DFT results

r²SCAN gives SrAlSiN3 (P21) a distance to the next valence band of 0.61 eV.
r2SCAN+rVV10 gives KAgCu2Cl4 (I222) a distance to the next valence band of 0.85 eV.
r²SCAN gives La3Ga2AlO9 (P-3m1) a distance to the next valence band of 0.00 eV.
r²SCAN predicts that RbBiHgF6 (P312) has a distance to the next valence band of 0.74 eV.
r2SCAN+rVV10 gives PrH2Br (R-3m) a distance to the next valence band of 1.45 eV.
r2SCAN+rVV10 gives Ba2CdZnO2Te2 (P3m1) a distance to the next valence band of 0.00 eV.
r2SCAN+rVV10 predicts that Rb3Nd2AcS6 (C2/m) has a distance to the next valence band of 0.00 eV.
r²SCAN gives La3Y2Ga3O12 (Ia-3d) a distance to the next valence band of 0.00 eV.
r2SCAN+rVV10 predicts that Ba4BiAsO (I4mm) has a distance to the next valence band of 0.00 eV.
r²SCAN predicts that CsNaThF6 (P-3) has a distance to the next valence band of 0.00 eV.
r2SCAN+rVV10 gives SbAsF8 (P21/m) a distance to the next valence band of 0.00 eV.
r2SCAN+rVV10 gives P (Amm2) a distance to the next valence band of 0.62 eV.
r²SCAN predicts that Ag3OF (P21/c) has a distance to the next valence band of 0.00 eV.
r2SCAN+rVV10 predicts that V2O5 (P21/c) has a distance to the next valence band of 0.00 eV.
r2SCAN+rVV10 predicts that KNa2PS4 (I-42m) has a distance to the next valence band of 0.00 eV.
r²SCAN predicts that LiAc2TaS6 (R-3) has a distance to the next valence band of 0.52 eV.
r²SCAN predicts that Pr3(BO3)2Cl3 (P63/m) has a distance to the next valence band of 0.00 eV.
r2SCAN+rVV10 gives C18H13BrO2S (P21) a distance to the next valence band of 0.00 eV.
r²SCAN gives LiGeF5 (C2/c) a distance to the next valence band of 0.00 eV.
r2SCAN+rVV10 gives C6H4N2O5 (P212121) a distance to the next valence band of 0.00 eV.
r²SCAN gives SmCuOTe (P4/nmm) a distance to the next valence band of 0.00 eV.
r²SCAN gives K2ThTe3O12 (Pnma) a distance to the next valence band of 0.00 eV.
r2SCAN+rVV10 gives C8H20N6NiS2 (P-1) a distance to the next valence band of 0.21 eV.
r2SCAN+rVV10 gives C3H8ClNO4 (P21/c) a distance to the next valence band of 0.00 eV.
r²SCAN predicts that BiCdS2Br (C2/m) has a distance to the next valence band of 0.24 eV.
r2SCAN+rVV10 predicts that GaSiAsS (P3m1) has a distance to the next valence band of 0.73 eV.
r2SCAN+rVV10 predicts that Sr2OIF (Cmme) has a distance to the next valence band of 0.27 eV.
r²SCAN gives KNa2SbF6 (R3) a distance to the next valence band of 2.04 eV.
r²SCAN gives CaBi2PtO6 (R3) a distance to the next valence band of 0.47 eV.
r2SCAN+rVV10 predicts that Li3DyHo2Te6 (C2/m) has a distance to the next valence band of 0.00 eV.
r²SCAN gives FeSi4P4 (P1) a distance to the next valence band of 0.03 eV.
r2SCAN+rVV10 predicts that Rb3Tm2BiS6 (C2/m) has a distance to the next valence band of 0.30 eV.